| Formula | Space group | Method | Density of states within about 0.2 eV of the Fermi level [states/eV per atom] | Mean Fermi velocity [10⁵ m/s] |
|---|---|---|---|---|
| PtZnAgSb | F-43m | HISS+SOC | 0.326 | 6.486 |